monoclinic SnSi11 in Cm was studied in GFN1-xTB (tight binding), where its average volume per atom equals 22.6 A^3/atom. Within MS2, tetragonal BaPd2P2 in P4/mmm is found to have an electronic density of states near the Fermi level (within about 0.2 eV) of 0.236 states/eV per atom. TiCoGe in P-62m was studied in PBE (remark: doubtful: the average over energy may be far from the value at the Fermi level itself, and can even change the other way), where its electronic density of states near the Fermi level (within about 0.2 eV) equals 0.805 states/eV per atom and its spin polarization P close to the Fermi level equals 12.69 %. Within GFN1-xTB (tight binding), a sheet of ZrSe2 (-2.4% uniaxial strain along a shortest lattice vector) (remark: without LO-TO splitting) is found to have a highest-frequency Γ mode without LO–TO splitting of 215 cm-1.